V2WCr3 (space group Cmmm, orthorhombic), (1 0 0) facet, 6.2-Å-thick slab by rMS-RPBEl (remark: doubtful: it includes the strain energy of another functional's geometry) → γ_surf 3.37 J/m²
Cd3HgS2Te2 (space group P3m1, trigonal), (11-20) facet, 4.4-Å-thick slab by r2SCAN+D3(BJ) (remark: doubtful: it includes the strain energy of another functional's geometry) → γ_surf 0.30 J/m²
PtCu3 (space group I4/mmm), (100) surface, 9.3 Å film by r2SCAN+D3(BJ)+SOC (remark: doubtful: it includes the strain energy of another functional's geometry) → γ_surf 2.44 J/m²
Mg6AuBi2 (space group P-62m, hexagonal), (10-10) facet, 13.2-Å-thick slab by SCAN+rVV10 (remark: doubtful: it includes the strain energy of another functional's geometry) → γ_surf 0.61 J/m²
K2MgH3F (space group Immm), (001) surface, 13.3 Å film by DFT-HSE06 → γ_surf 0.13 J/m²
Cu3Zn (space group Pm-3m), (111) surface, 4.2 Å film by DFT-PBEsol → γ_surf 1.42 J/m²
CoNi5 (space group P4/mmm), (110) surface, 3.5 Å film by HSE12 (remark: doubtful: it includes the strain energy of another functional's geometry) → γ_surf 1.22 J/m²
YScPd (space group P-62m), (10-10) surface, 12.2 Å film by DFT-r2SCAN → γ_surf 1.26 J/m²
Fe2PtPdNi2 (space group P4/mmm, tetragonal), (1 0 1) facet, 10.2-Å-thick slab by HSE12s (remark: doubtful: it includes the strain energy of another functional's geometry) → γ_surf 1.63 J/m²
Cu3In (space group I4/mmm, tetragonal), (1 0 0) facet, 3.8-Å-thick slab by BEEF-vdW (remark: doubtful: it includes the strain energy of another functional's geometry) → γ_surf 0.95 J/m²
CdZn2Te3 (space group Imm2, orthorhombic), (0 1 0) facet, 13.2-Å-thick slab by vdW-DF2 (remark: doubtful: it includes the strain energy of another functional's geometry) → γ_surf 0.26 J/m²
SrAc2S2H4 (space group I4/mmm, tetragonal), (1 0 0) facet, 4.2-Å-thick slab by DFT-HSE06 → γ_surf 0.68 J/m²
Pt3Sn (space group P63/mmc, hexagonal), (0001) facet, 9.2-Å-thick slab by r2SCAN+D3(BJ)+SOC → γ_surf 1.63 J/m²
NbV2W3Mo6 (space group Cmmm, orthorhombic), (0 1 0) facet, 9.4-Å-thick slab by PET-OMAD-S (machine-learned potential) → γ_surf 3.67 J/m²
Hf2Al (space group I4/mcm, tetragonal), (1 0 0) facet, 6.8-Å-thick slab by DFT-PBEsol → γ_surf 2.11 J/m²
Ti4Mo (space group P21/m, monoclinic), (0 0 1) facet, 8.0-Å-thick slab by r2SCAN+SOC (remark: doubtful: it includes the strain energy of another functional's geometry) → γ_surf 1.73 J/m²
Ta5Mo2 (space group I4/mmm), (100) surface, 4.8 Å film by DFT-PBEsol → γ_surf 3.19 J/m²
RhCoCuAl3 (space group Amm2, orthorhombic), (0 1 0) facet, 6.2-Å-thick slab by DFT-r2SCAN → γ_surf 1.64 J/m²
SrHF (space group P4/nmm, tetragonal), (1 0 1) facet, 13.3-Å-thick slab by PBEsol+D3 (remark: doubtful: it includes the strain energy of another functional's geometry) → γ_surf 0.53 J/m²
Zr3In2Al (space group P4/mmm), (110) surface, 6.5 Å film by SevenNet-0 (machine-learned potential) → γ_surf 1.43 J/m²
Ag2Al (space group Cm, monoclinic), (0 1 0) facet, 8.7-Å-thick slab by EAM (force field) → γ_surf 1.11 J/m²
HfCu2Si2 (space group I4/mmm, tetragonal), (1 0 0) facet, 5.5-Å-thick slab by r2SCAN+SOC → γ_surf 1.84 J/m²
NbMoSi (space group Pnma, orthorhombic), (0 0 1) facet, 4.0-Å-thick slab by PET-MAD-S 1.6 (machine-learned potential) → γ_surf 2.62 J/m²
AcSCl (space group F-43m, cubic), (1 1 0) facet, 7.4-Å-thick slab by DFT-HSE06 → γ_surf 0.49 J/m²
Cd2ZnSeTe2 (space group Cmc21, orthorhombic), (1 0 0) facet, 13.2-Å-thick slab by sX-LDA (remark: doubtful: it includes the strain energy of another functional's geometry) → γ_surf 0.34 J/m²
Zr3CoGe2 (space group Pnma, orthorhombic), (1 0 0) facet, 10.6-Å-thick slab by vdW-DF-cx (remark: doubtful: it includes the strain energy of another functional's geometry) → γ_surf 1.94 J/m²
NaCd2InS4 (space group I-42m, tetragonal), (1 0 0) facet, 9.0-Å-thick slab by r2SCAN+SOC (remark: doubtful: it includes the strain energy of another functional's geometry) → γ_surf 0.61 J/m²
MgCd2S2Se (space group Imm2, orthorhombic), (1 0 0) facet, 4.1-Å-thick slab by DFT (LDA) (remark: doubtful: it includes the strain energy of another functional's geometry) → γ_surf 0.46 J/m²
orthorhombic PtSi, (0 0 1) facet, 8.9-Å-thick slab by PET-OMAD-S (machine-learned potential) → γ_surf 1.67 J/m²
CsCu5Se3 (space group Pmma, orthorhombic), (1 0 0) facet, 14.9-Å-thick slab by SevenNet-l3i5 (machine-learned potential) → γ_surf 0.27 J/m²
TaVGe (space group Pnma, orthorhombic), (0 1 0) facet, 6.8-Å-thick slab by r2SCAN+D3(BJ)-ATM → γ_surf 2.96 J/m²
ZrTiPt2Si2 (space group Pmc21), (010) surface, 14.9 Å film by MACE-MPA-0 (machine-learned potential) → γ_surf 2.05 J/m²